Calculated properties

Q: What does PBEsol ΔSCF on r²SCAN+rVV10 geometries give for a surface Mo atom (bonded to O and 10 Mo, and to O and C of the adsorbate; 1.1 Å below the adsorbate-free surface's top heavy atom) beside intact adsorbed butanal on O(2×1)/Mo(110) with threefold-hollow adsorption at θ_O = 0.5 (areal coverage of 0.89 per square nanometer) (remark: its lab check passed, but had no case like this)?
A: The Mo 3d5/2 BE (vs. EF, one-point calibration to experiment) is 228.28 eV and the Mo 3d5/2 binding energy shift relative to the substrate peak is 0.38 eV.